Calculated properties

## AgPdSr2 (space group P21/m), (010) facet, 9.2-Å-thick slab
TASK results
density of states within about 0.2 eV of the Fermi level: 0.447 states/eV per atom

## Sr2Ag2Ge, (010) film, about 12 Å thick (on the ordered crystal's own axes), with Au for the outermost Ag
r²SCAN results
density of states within about 0.2 eV of the Fermi level: 0.417 states/eV per atom